First-principles data

We ran hybrid DFT (HSE06) on N on O's site in HfSiO4 in I41/amd (charge +2, spin 1/2, about C1 symmetry, nucleus: O with 1 Si at 1.60 Å and 2 Hf at 2.14 to 2.33 Å, 2.48 Å from the atom with the most spin) (remark: a lower, rearranged state exists) and found that its net p spin on the atom (in its PAW sphere) is 0.044 electrons.
We ran DD-PBE0 on Cl on O's site in amorphous InGaZnO4 (cooled at 3 K/ps) (at an O site originally bonded to Ga at 1.89 Å, Ga at 1.89 Å, Ga at 1.92 Å) (remark: a learned potential made the glass; not checked against measurements; one site in one model; includes a lasting rearrangement of the glass) and found that its reaction energy of filling the O vacancy (negative if favourable) (from ½Cl2, charge 0 when empty and +1 when filled, Fermi level at the conduction band minimum) is -1.71 eV and its reaction energy of filling the O vacancy (negative if favourable) (from ½Cl2, charge +2 when empty and +1 when filled, Fermi level at the conduction band minimum) is -0.92 eV.
When an isolated pair of neutral Se and Re atoms (lowest electronic state found) is calculated with scalar-relativistic r²SCAN, the highest occupied orbital energy (0.35 Å apart) is -2.92 eV, the highest occupied orbital energy (0.4 Å apart) is -3.67 eV, the highest occupied orbital energy (0.45 Å apart) is -4.05 eV, the highest occupied orbital energy (0.5 Å apart) is -3.48 eV, the highest occupied orbital energy (0.6 Å apart) is -3.11 eV and the highest occupied orbital energy (0.7 Å apart) is -3.25 eV.
When gaseous [ZnCl2]2 (name: zinc dichloride dimer) is calculated with PBE0-D3(BJ)//ωB97X-D3(BJ) (remark: not checked against measurements), the adiabatic ionization energy is 10.80 eV, the vertical electron affinity is 0.71 eV, the adiabatic electron affinity (the anion is rearranged) is 1.90 eV and the anion vertical detachment energy (the anion is rearranged) is 3.60 eV.
When the gas-phase electron-impact dissociative ionization NiBr2 + e⁻ → Br⁺ + NiBr + 2e⁻ is calculated with B2GP-PLYP-D3(BJ)//ωB97X-D3(BJ) (remark: not checked against measurements), the thermochemical threshold energy at 0 K is 14.30 eV.
When [WOF4(OH)]⁻ = [WO2F4]²⁻ + H⁺ (aqueous) is calculated with r²SCAN-D4/SMD//B3LYP-D4 with no outer waters and a literature proton hydration energy (remark: the same calculation in ωB97M-V/SMD missed its lab check; the method's mean absolute error on like measurements is 4.0 log units), the pKa at 25 °C is 3.7.
When the reaction C4H12NSi* + H2 → C4H13NSi + H* at a full inhibitor layer of bis(dimethylamino)dimethylsilane (bound by SiMe2(NMe2)2 + H* → SiC4H12N* + C2H7N; 0.7 per nm²) on methylated amorphous SiO2 as a model for SiOCH, with 2.8 Si–CH3 nm⁻² and 1.4 OH nm⁻² (1.45 nm² cell, gas at 10 Pa) is calculated with transition-state theory on r²SCAN+rVV10 (remark: this method missed its lab check on layers' densities and losses; one patch of a glass that a learned potential made; the slab may have a lower form), the Arrhenius activation energy of the reaction from the adsorbed state (250 °C) is 2.54 eV, the log10 of the prefactor of the reaction from the adsorbed state in s⁻¹ (250 °C) is 9.7, the log10 of the rate constant of the reaction from the adsorbed state in s⁻¹ (250 °C) is -14.8, the log10 of the reverse rate constant in s⁻¹ (250 °C) is -1.3, the Arrhenius activation energy of desorption of the gaseous product (250 °C) is 0.45 eV and the log10 of the prefactor of desorption of the gaseous product in s⁻¹ (250 °C) is 17.2.
We ran hybrid DFT (HSE06) on vacant O site in amorphous In–Ga–Zn oxide (In:Ga:Zn = 5:1:3) (mean over samples) (remark: a learned potential made the glass; not checked against measurements) and found that its long-range migration barrier from the deepest site (charge +2) is 1.42 eV.